thermal ALD of Ru on Ru(0001) from Ru(hfac)2(CO)2, then H2, doses: 10 Pa for 2 s then 100 Pa for 10 s, with 5 s purges, hfac: hexafluoroacetylacetonate | a mean-field microkinetic model on r²SCAN+rVV10//rev-vdW-DF2 (worse than guessing on published processes) (remark: this model missed its lab check; the model has no sink for the precursor's carbon, so any that stays limits growth; self-limited growth) | net Ru GPC at 300 °C 1.2 atoms/nm² | net Ru GPC at 400 °C 1.1 atoms/nm²